DFT results

TiSi3C4 (No. 115) by r2SCAN meta-GGA (remark: doubtful: two programs disagree under PBEsol) → κ_lat ⊥ c at 300 K 165.2 W/(m K), direction-averaged lattice contribution to the thermal conductivity at 300 K with every element isotopically pure 149.7 W/(m K)
MgRhCu2 (I4/mmm) by TPSS → mean atomic volume 13.5 Å3/atom
Cs2ScBiTe4 (No. 10) by DFT (PBEsol) → θD from elastic constants 168.6 K
MoTiSe4 (No. 187) by HSE06 hybrid DFT (remark: doubtful: the gap is so narrow that the bands may be crossed or inverted) → calculated band gap Eg 0.13 eV
NaLiMgS2 (I-4m2) by DFT-LDA → harmonic mean of the directional hole effective masses 0.941 m0
MgInAlTe4 (No. 82) by DFT (PBEsol) → n∞ (orientational average) 2.845
CaZnGe (No. 216) by WC → N(E) within ~0.2 eV of EF 0.109 states/eV per atom
C2Cl4S2 (No. 14), pressurized to 6 GPa by DD-RSH-CAM → calculated lowest direct band-gap energy E_dir 4.929 eV
3R-WS2, biaxially strained by +1.2% in the (0001) plane by HSE06+D3(BJ) → calculated lowest direct band-gap energy E_dir 2.166 eV [experimental value: unstrained WS2 (3R, R3m): smallest direct gap 2.06 eV (77 K, A exciton transition energy, exciton binding not added)]
Rb2Mg2PSb (No. 99) by vdW-DF-C09 → mean atomic volume 29.6 Å3/atom
ZnPbF6 (No. 148), under uniaxial strain of +3% in the [1-100] direction, other dimensions fixed by GW (G₀W₀@r2SCAN) → calculated band gap Eg 5.06 eV
BiInSb2S6 (No. 44) by DFT (PBEsol) → mean atomic volume 22.5 Å3/atom